Simulation summary

r2SCAN+rVV10 predicts that the reaction H2S → SH* + H* (dissociative adsorption) on bare InP(110) (1.47 nm² cell) has a length of the newly formed H-P bond in the product of 1.42 angstrom and a length of the newly formed S-In bond in the product of 2.43 angstrom.